AlMe2Cl adsorbed on 4H-SiC(0001), with one OH on each top Si atom, adsorbed without dissociation, 1.02/nm² by rev-vdW-DF2//r2SCAN+rVV10 (remark: not checked against measurements; an idealized termination; counts from the monomer, though the vapour can be largely dimers) → adsorption energy (negative if bound) -0.86 eV
alpha-Ti (P63/mmc), Ge migration by the vacancy mechanism, path: the lowest for long-range travel within one plane, on Ti's site, paired with a vacancy of Ti by GGA-PBEsol → migration barrier 0.91 eV
perovskite CaTiO3 with 2 Y for Ti and 1 O vacancy in 8 formula units, lowest arrangement found, stress-free, space group P1, pseudocubic axes a ≤ b ≤ c, single domain at 0 K and fixed strain by GGA-PBEsol (remark: the same calculation in r2SCAN+rVV10 missed its lab check; the cell is polar, so this may be a frozen ferroelectric's response; r2SCAN+rVV10 overestimates undoped CaTiO3's permittivity) → permittivity between fields of ±1 MV/cm (along a) 54.3, polarization induced by 1 MV/cm (along a, in the stiffer sense) 4.08 μC/cm², energy density stored at 1 MV/cm (along a, in the stiffer sense) 2.09 J/cm³, polarization induced by 1 MV/cm (along a, in the softer sense) 5.37 μC/cm², energy density stored at 1 MV/cm (along a, in the softer sense) 3.13 J/cm³
alpha-quartz SiO₂ (P3₂21), hydrogen–carbon defect pair (Hᵢ–C_O), charge +1, C1 symmetry, atom: the defect's C, with 1 H and 2 Si as neighbours by r²SCAN → single-atom (Einstein) wavenumber (stiffest axis, with all other atoms held) 984 cm-1, single-atom (Einstein) wavenumber (middle axis, with all other atoms held) 859 cm-1, single-atom (Einstein) wavenumber (softest axis, with all other atoms held) 502 cm-1
beta-Si₃N₄, substitutional gallium impurity at the silicon site (Ga_Si), chemical potentials referenced to the elemental phases by r2SCAN with HSE06 band edges (remark: not checked against measurements) → formation energy with Fermi level in mid gap 1.67 eV, most stable charge with Fermi level in mid gap -1 e
cyclo[CCHCHCHCH] adsorbed on Rh(111) precovered with 4.0 CO per nm², 1.01 nm² cell by rev-vdW-DF2 → shortest bond from adsorbate C to surface Rh 2.05 Å, longest C-C bond length within the adsorbate 1.48 Å, C-H bond length within the adsorbate 1.09 Å
a-HfO₂, reaction Hf-O + HCl → Hf-Cl + H-O of one molecule with one Hf-O bond, one bond selected for low ETS, r = 2.21 Å, CN(attacked Hf) = 7 O, CN(leaving O) = 3 Hf, θ(Hf–O–Hf) = 93° and 122° relative to the bond by r2SCAN+rVV10 (remark: this method missed its lab check on reaction energies; a learned potential made the glass; other bonds change too; the search is unsure in glasses with a metal; the molecule falls apart with no barrier; the attacked bond doesn't fully break; includes a lasting rearrangement of the glass) → free energy of reaction (each gas at 1 bar, 25 °C) 1.23 eV, free energy of reaction (each gas at 1 bar, 400 °C) 1.84 eV, free energy of reaction (each gas at 1 bar, 900 °C) 2.63 eV
the gas-phase dissociative electron attachment e⁻ + C2F5Cl → C2F5⁻ + Cl, parent molecule: chloropentafluoroethane by r2SCAN-D4//ωB97X-D3(BJ) (remark: not checked against measurements) → thermochemical threshold energy at 0 K 1.86 eV
monoclinic (P21/c) HfO2 with Si on 12.5% of the cation sites, stress-free, one quasi-random Hf28Si4O64 cell by r2SCAN+rVV10 (remark: not checked against measurements; the monoclinic phase is strongly distorted) → Hill bulk modulus 193 GPa, Hill shear modulus 75 GPa
the reaction W(CH2)(CH3)* → W(CH3)* + CH2* on W(110) by rev-vdW-DF2 (remark: this method missed its lab check) → activation barrier from the adsorbed reactant 0.59 eV
Zr (P63/mmc), interstitial B at the I2 stacking fault on (0001) by r²SCAN (remark: not checked against measurements) → segregation energy (on the lowest site in the fault, negative if bound) -0.282 eV
added magnesium atom in amorphous SiO₂ of low density, lowest-energy site per supercell, averaged over supercells by DD-PBE0 on r2SCAN geometries (remark: not checked against measurements; the glass is a bond-switching model) → transition level above valence band (+2/0) 6.48 eV
GaLi₂ (Cmcm), r2SCAN-relaxed structure, c < a < b by LAK + Boltzmann transport with a constant mean free path (remark: the same calculation in r2SCAN missed its lab check; a component's sign depends on the scattering that is assumed) → ordinary weak-field Hall coefficient at 295 K (negative if electron-like) (field along a) 3.21 ×10⁻¹⁰ m³/C, ordinary weak-field Hall coefficient at 295 K (negative if electron-like) (field along b) 1.63 ×10⁻¹⁰ m³/C, ordinary weak-field Hall coefficient at 295 K (negative if electron-like) (field along c) -0.327 ×10⁻¹⁰ m³/C, ordinary weak-field Hall coefficient at 295 K (negative if electron-like) (averaged over directions) 1.50 ×10⁻¹⁰ m³/C
SiBr₃N(CH₃)₂ adsorbed on the Si-terminated TiSi(210) surface (b < c < a) by r2SCAN+rVV10//rev-vdW-DF2 (remark: the same calculation in rev-vdW-DF2 missed its lab check on binding energies) → harmonic free energy of adsorption at 10 Pa (200 °C) 0.35 eV, harmonic free energy of adsorption at 10 Pa (300 °C) 0.63 eV, harmonic free energy of adsorption at 10 Pa (400 °C) 0.91 eV
decomposition of adsorbed cyclo[C(CCH)CHCHCHCH] to adsorbed cyclo[C(C)CHCHCHCH] and adsorbed CH on Mo(110) by harmonic transition-state theory on rev-vdW-DF2 (remark: this method missed its lab check on barriers) → log10 of the forward rate constant in s⁻¹ (200 °C) 2.1, log10 of the forward rate constant in s⁻¹ (300 °C) 4.1, log10 of the forward rate constant in s⁻¹ (400 °C) 5.5, log10 of the backward rate constant in s⁻¹ (300 °C, per site at unit coverages) 2.7
the gas-phase dissociative ionization e⁻ + TaCl(OH) → TaCl⁺ + OH + 2 e⁻ by r2SCAN-D4//ωB97X-D3(BJ) (remark: not checked against measurements; a ground state's spin is unsure) → thermochemical threshold energy at 0 K 13.04 eV
Cd₂Au₄Ca (I4/mmm), structure optimized with r2SCAN by HSE06 + Boltzmann transport with a constant mean free path (remark: the same calculation in r2SCAN missed its lab check; a component's sign depends on the scattering that is assumed) → ordinary weak-field Hall coefficient at 295 K (negative if electron-like) (field along a) -0.339 ×10⁻¹⁰ m³/C, ordinary weak-field Hall coefficient at 295 K (negative if electron-like) (field along c) 0.538 ×10⁻¹⁰ m³/C, ordinary weak-field Hall coefficient at 295 K (negative if electron-like) (averaged over directions) -0.046 ×10⁻¹⁰ m³/C
Ti₅Si₃ (P6₃/mcm), Si_Ti-V_Ti pair by r2SCAN + transition-state theory with r2SCAN vibrations (remark: this method missed its lab check on diffusion in compounds; a lower path may exist; uses lower magnetic states in which it wasn't relaxed) → log10 of the defect's own diffusion coefficient in cm²/s at 300 °C (in the basal plane) -26.3
amorphous In-Ga-Zn oxide (In:Ga:Zn = 1:2:1), O atom (bonded to 3 Ga; 2.64 Å from the defect) at interstitial H (charge +1; as a hydroxyl; nearest metals Ga at 2.5 Å, Ga at 2.5 Å, In at 2.6 Å, Ga at 2.9 Å and Ga at 3.3 Å) by HSE06 on r2SCAN geometries (remark: such values missed their lab check; a learned potential made the glass) → quadrupole coupling C_Q of ¹⁷O 4.56 MHz
a-InGaZnO (In:Ga:Zn = 5:1:3), In atom (bonded to 5 O at 2.02 to 2.20 Å), quenched structure 3, no defects by r²SCAN (remark: such values missed their lab check, which had only other elements; a learned potential made the glass) → quadrupole coupling C_Q of ¹¹⁵In -173 MHz, field-gradient asymmetry η 0.74
Ru (P6₃/mmc), [101̄0] compression with full transverse and shear relaxation by r²SCAN (remark: past the first instability in r2SCAN) → transverse strain (along [-12-10], at 11% compressive strain) 6.1 %, transverse strain (along [-12-10], at 12% compressive strain) 7.8 %, transverse strain (along [-12-10], at 12.2% compressive strain) 8.4 %, transverse strain (along [-12-10], at 12.5% compressive strain) 9.3 %, transverse strain (along [-12-10], at 12.8% compressive strain) 9.7 %
zinc-blende AlAs (F-43m), C on As's site, charge -1, no free-carrier scattering, 1e20 defects/cm³ by HSE06 (partly with r2SCAN force constants) + T-matrix and Boltzmann transport (remark: the same calculation in r2SCAN missed its lab check on dopants that give free carriers; the defect's scattering is probably a little low) → mean phonon-defect scattering rate (0.5 THz) 0.014 ns⁻¹, mean phonon-defect scattering rate (1 THz) 0.26 ns⁻¹, mean phonon-defect scattering rate (1.5 THz) 1.7 ns⁻¹, mean phonon-defect scattering rate (2 THz) 6.7 ns⁻¹, mean phonon-defect scattering rate (3 THz) 53 ns⁻¹, mean phonon-defect scattering rate (4 THz) 110 ns⁻¹
sinoite (Si₂N₂O), substitutional fluorine impurity at the oxygen site (F_O), charge -1, atom: F with 1 Si at 1.77 Å, part of the defect by PBEsol ΔSCF on r2SCAN geometries (remark: such values missed their lab check, which had only other elements) → core-level F 1s binding-energy shift (relative to F on O's site at charge +1) -5.59 eV
C at the Σ9 (221)[1-10] symmetric tilt grain boundary in fcc Ir, interstitial, 2.25 solute atoms per nm² by PBEsol with spin–orbit coupling + Landauer transport (remark: the same calculation in r2SCAN missed its lab check on pure metals' clean boundaries; may not be converged) → specific resistance added to the clean boundary's 0.058 fΩ m², specific resistance 0.730 fΩ m², mean electron reflection probability 57.7 %, Landauer conductance per area 0.7911 ×10¹⁵ S/m²
H interstitial near the nitrided SiO₂/4H-SiC interface on the polar (0001) and (000-1) faces, 4.9 Å into the 4H-SiC from interface 1, the Si face, (0001), of 4H-SiC against nitrided SiO2, bonded to 1 C + 1 Si at charge +1, bonded to 4 Si at charge -1 by HSE (remark: one site in one model; a metastable level; this method missed its lab check; includes rebonding) → vertical level above valence band of 4H-SiC (charge 0 to +1) -0.20 eV, relaxation energy after the vertical transition (charge 0 to +1) 2.55 eV, mass-weighted displacement ΔQ between the charge states (+1/0) 2.1 amu^½ Å
layer of H adatoms on the Mo/N-terminated β-Mo₂N(001) surface, cell cross-section 1.08 nm^2 by r2SCAN+rVV10//rev-vdW-DF2 (remark: not checked against measurements) → mean formation energy per adsorbate (0.9 per nm², against H2(g)) -0.49 eV, mean formation energy per adsorbate (3.7 per nm², against H2(g)) -0.47 eV, mean formation energy per adsorbate (5.6 per nm², against H2(g)) -0.43 eV, mean formation energy per adsorbate (7.4 per nm², against H2(g)) -0.44 eV, mean formation energy per adsorbate (11.1 per nm², against H2(g)) -0.42 eV, mean formation energy per adsorbate (13.0 per nm², against H2(g)) -0.36 eV
GaN:Ca (layered hexagonal, planarity enforced, Ca = 12.5% of cations, compensating V_N = 4.17% of N sites), zero pressure, one Ga₄₂Ca₆N₄₆ SQS by HSE06 on r2SCAN+rVV10 geometries (remark: not checked against measurements) → highest filled level relative to the wurtzite phase's (aligned at the anions) 0.39 eV, lowest empty level relative to the wurtzite phase's (aligned at the anions) 0.22 eV
Si–N bond cleavage by aqueous NH₂O⁻ in the silicon nitride cluster model Si(OH)₃-NHSiH₃, microsolvated by 3 extra waters, 1 mol/L etchant, associative route by ωB97M-V/SMD//B3LYP-D4 (remark: this method missed its lab check; ωB97M-V's Si-N barriers are far below those from measured etch rates) → gas-phase electronic part of the Gibbs energy barrier at 25 °C 60.9 kJ/mol, continuum solvation part of the Gibbs energy barrier at 25 °C -8.8 kJ/mol, zero-point part of the Gibbs energy barrier at 25 °C -5.5 kJ/mol, thermal enthalpy part of the Gibbs energy barrier at 25 °C -4.7 kJ/mol, entropic (-TΔS) part of the Gibbs energy barrier at 25 °C 12.5 kJ/mol
clean AlN(101̄0) slab, C atom (in CH3In; bonded to 3 H and In) of reacted InMe3 (split into CH3In (on N) and 2 × CH3 (on Al)), coverage = 1.08/nm2 by r2SCAN+rVV10 (remark: other products may be lower) → bond length C-H 1.09 Å, bond length C-In 2.14 Å, height above the adsorbate-free surface's top heavy atom 3.7 Å
Ge-H bond oxidation by H₂O₂ in water (SiGe cluster model Ge(SiH₃)F₂-H), 1 M etchant, +3 explicit H2O, multi-step oxidation by ωB97M-V/SMD//B3LYP-D4 (remark: this method missed its lab check; probably too high, as this functional overestimates saddles with a long O-O bond; ωB97M-V's barriers for Ge and SiGe are far above those from measured etch rates) → gas-phase electronic part of the Gibbs energy barrier at 25 °C 27.6 kJ/mol, continuum solvation part of the Gibbs energy barrier at 25 °C 50.3 kJ/mol, zero-point part of the Gibbs energy barrier at 25 °C -0.1 kJ/mol, thermal enthalpy part of the Gibbs energy barrier at 25 °C -0.5 kJ/mol, entropic (-TΔS) part of the Gibbs energy barrier at 25 °C 54.1 kJ/mol
gas-phase reaction GaCl2(hmds) → GaCl2 + hmds, hmds: bis(trimethylsilyl)amido by PBE0-D3(BJ) (remark: not checked against measurements) → bond dissociation enthalpy at 298 K 370.7 kJ/mol, reaction entropy at 298 K and 1 bar 209 J/(mol K)
Y-substituted wurtzite GaN (25% cation-site substitution), 0 GPa, one Ga₃₆Y₁₂N₄₈ quasirandom supercell, spatially uniform +P to −P switching through P6_3/mmc by DFT-LDA (remark: not checked against measurements) → switching barrier 294.0 meV per formula unit, energy of the reversed state relative to the start, with the dopants left in place 9.2 meV per formula unit